DFT results

V6HfP4 [#187], neutral vanadium-site vacancy (v_V) (11-fold site), pure-element reservoirs, 33-atom supercell; HSE06 hybrid DFT (remark: doubtful: it includes the strain energy of another functional's geometry); E_form: 2.86 eV
Pb4MgS2Se3 [#8], indium on the lead site (In_Pb) (site 4 of 4), substituted fraction x = 1/12; DFT (PBEsol); substitution energy E_sub: 0.54 eV